Computed values

compound, space group, case, method, remark, "relative permittivity ε_r (electronic contribution, averaged over directions)", isotropically averaged refractive index n(λ → ∞)
monoclinic YAgSn2S4, #10, "+2% uniaxial strain along [001], other dimensions held", GGA-PBEsol, doubtful, 13.43, 3.664